First-principles data

cubic rhenium trioxide (211) [Pm$\bar{3}$m] / r2SCAN / work function φ 5.84 eV; vs experiment: ReO3 (Pm-3m): work function 6.75 eV (polycrystalline thin film)
RhBe$_3$ (111) [Pm$\bar{3}$m] / PBE / work function φ 5.00 eV
La$_2$NiCu (210) [Fm$\bar{3}$m], spin polarization neglected / r2SCAN / work function φ 2.28 eV
Ti$_3$Pt$_2$Pb$_2$ (001) [I4/mmm] / r2SCAN+rVV10 / work function φ 4.13 eV